Q: What does DFT-PBEsol give for ZrAuCuZn in F-43m?
A: The bulk modulus B_0 is 145 GPa.

Task: estimate the DFT-r2SCAN result for cubic Ti₃Ge in Pm3̄n.
Answer: bulk modulus B_0 133 GPa

Task: estimate the PET-OMat-S (machine-learned potential) result for Co2Pd5Pt in I4/mmm.
Answer: bulk modulus B_0 160 GPa

Task: estimate the MACE-MPA-0+D3(BJ) (machine-learned potential) result for monoclinic CdHgZn₂TeSe₃ in Cm.
Answer: bulk modulus B_0 50 GPa

Task: estimate the PET-OMat-S (machine-learned potential) result for Hg2PtCu3 in P-3m1.
Answer: bulk modulus B_0 123 GPa

Q: What does DFT-PBEsol give for tetragonal TiNbAu in P4/nmm?
A: The bulk modulus B_0 is 167 GPa.

Q: What does DFT-PBEsol give for trigonal HgCd₃S₂Te₂ in P3m1?
A: The bulk modulus B_0 is 48 GPa.

Task: estimate the DFT-PBEsol result for orthorhombic Co₃Al₂Ge₂ in Immm.
Answer: bulk modulus B_0 166 GPa

Task: estimate the DFT-PBEsol result for PdCuGa2 in P4/mmm.
Answer: bulk modulus B_0 139 GPa

Q: What does DFT-HSE06 give for tetragonal Y₃Ni₂Cu in P4/mmm?
A: The bulk modulus B_0 is 79 GPa.

Q: What does SevenNet-l3i5+D3(BJ) (machine-learned potential) give for tetragonal Ba₂ScO₃F in P4/nmm?
A: The bulk modulus B_0 is 83 GPa.

Task: estimate the DFT-r2SCAN result for MnAg3S4 in I-42m.
Answer: bulk modulus B_0 62 GPa